PdRhSr4 (space group C2/c, #15)
functional: r2SCAN meta-GGA
plasma frequency: 2.32 eV
rms Fermi velocity: 4.03 ×10⁵ m/s
resistivity times mean free path: 38.7 ×10⁻¹⁶ Ω m²
lowest plasma frequency: 1.78 eV
highest plasma frequency: 3.06 eV
resistivity times mean free path along best axis: 23.6 ×10⁻¹⁶ Ω m²

Pd6GeAs2 (space group P-62m, #189)
functional: r2SCAN meta-GGA
plasma frequency: 4.10 eV
rms Fermi velocity: 4.52 ×10⁵ m/s
resistivity times mean free path: 16.0 ×10⁻¹⁶ Ω m²
lowest plasma frequency: 3.91 eV
highest plasma frequency: 4.20 eV
resistivity times mean free path along best axis: 15.2 ×10⁻¹⁶ Ω m²

Chevrel-phase Mo3Se4
functional: r2SCAN meta-GGA
plasma frequency: 0.98 eV
rms Fermi velocity: 1.44 ×10⁵ m/s
resistivity times mean free path: 83.5 ×10⁻¹⁶ Ω m²
lowest plasma frequency: 0.70 eV
highest plasma frequency: 1.09 eV
resistivity times mean free path along best axis: 70.5 ×10⁻¹⁶ Ω m²

YLa2Se3 (space group P-3m1, #164)
functional: r²SCAN+rVV10
plasma frequency: 5.16 eV
rms Fermi velocity: 6.90 ×10⁵ m/s
resistivity times mean free path: 13.7 ×10⁻¹⁶ Ω m²
lowest plasma frequency: 5.02 eV
highest plasma frequency: 5.44 eV
resistivity times mean free path along best axis: 12.5 ×10⁻¹⁶ Ω m²

Au3Ca2Si (space group Pmm2, #25)
functional: r2SCAN meta-GGA
plasma frequency: 4.91 eV
rms Fermi velocity: 7.51 ×10⁵ m/s
resistivity times mean free path: 16.3 ×10⁻¹⁶ Ω m²
lowest plasma frequency: 4.66 eV
highest plasma frequency: 5.25 eV
resistivity times mean free path along best axis: 14.6 ×10⁻¹⁶ Ω m²

NbYAsO (space group P4/nmm, #129)
functional: r2SCAN meta-GGA
plasma frequency: 3.22 eV
rms Fermi velocity: 4.16 ×10⁵ m/s
resistivity times mean free path: 27.1 ×10⁻¹⁶ Ω m²
lowest plasma frequency: 0.24 eV
highest plasma frequency: 3.94 eV
resistivity times mean free path along best axis: 18.2 ×10⁻¹⁶ Ω m²

Rh3La2Si (space group R-3m, #166)
functional: r2SCAN meta-GGA
plasma frequency: 4.52 eV
rms Fermi velocity: 5.68 ×10⁵ m/s
resistivity times mean free path: 14.1 ×10⁻¹⁶ Ω m²
lowest plasma frequency: 4.03 eV
highest plasma frequency: 5.36 eV
resistivity times mean free path along best axis: 10.7 ×10⁻¹⁶ Ω m²

InAu3Ag12 (space group P4/mmm, #123)
functional: r2SCAN meta-GGA
plasma frequency: 7.19 eV
rms Fermi velocity: 11.5 ×10⁵ m/s
resistivity times mean free path: 11.4 ×10⁻¹⁶ Ω m²
lowest plasma frequency: 7.19 eV
highest plasma frequency: 7.20 eV
resistivity times mean free path along best axis: 11.2 ×10⁻¹⁶ Ω m²

Mg4InSn (space group P4/mmm)
functional: r2SCAN meta-GGA
plasma frequency: 4.15 eV
rms Fermi velocity: 7.78 ×10⁵ m/s
resistivity times mean free path: 23.6 ×10⁻¹⁶ Ω m²
lowest plasma frequency: 3.60 eV
highest plasma frequency: 4.39 eV
resistivity times mean free path along best axis: 21.7 ×10⁻¹⁶ Ω m²

Bi3Al3Y10 (space group P-62m, #189)
functional: r2SCAN meta-GGA
plasma frequency: 1.57 eV
rms Fermi velocity: 2.17 ×10⁵ m/s
resistivity times mean free path: 47.0 ×10⁻¹⁶ Ω m²
lowest plasma frequency: 1.41 eV
highest plasma frequency: 1.64 eV
resistivity times mean free path along best axis: 45.5 ×10⁻¹⁶ Ω m²

Al5Rh6Ni (space group Cmmm, #65)
functional: r2SCAN meta-GGA
plasma frequency: 2.49 eV
rms Fermi velocity: 3.74 ×10⁵ m/s
resistivity times mean free path: 34.9 ×10⁻¹⁶ Ω m²
lowest plasma frequency: 1.80 eV
highest plasma frequency: 3.38 eV
resistivity times mean free path along best axis: 21.0 ×10⁻¹⁶ Ω m²

Ir3NiY2Si4 (space group P-4m2, #115)
functional: r2SCAN meta-GGA
plasma frequency: 4.14 eV
rms Fermi velocity: 4.78 ×10⁵ m/s
resistivity times mean free path: 14.8 ×10⁻¹⁶ Ω m²
lowest plasma frequency: 2.42 eV
highest plasma frequency: 4.77 eV
resistivity times mean free path along best axis: 11.3 ×10⁻¹⁶ Ω m²